Task: estimate the DFT (r2SCAN) result for V2Al3 in #83.
Answer: V_zz(V) 2.78 ×10²¹ V/m², asymmetry parameter of the electric field gradient at V 0.42, size of the V NMR quadrupolar coupling C_Q 3.49 MHz and highest ν_NQR(V) 0.735 MHz

Task: estimate the DFT (r2SCAN) result for PdZnAl4 in I41/amd.
Answer: volume 17.1 Å³/atom

Task: estimate the DFT (r2SCAN) result for ordered SrAg2Sn0.5Ge1.5 in #115.
Answer: Bader partial charge averaged over Sr sites 1.42 e, Bader partial charge averaged over Ag sites -0.43 e, Bader partial charge averaged over Sn sites 0.05 e and Bader partial charge averaged over Ge sites -0.39 e

Task: estimate the DFT (r2SCAN) result for ordered BaMgGe0.5Si0.5 in #187.
Answer: electron effective mass 0.24 m0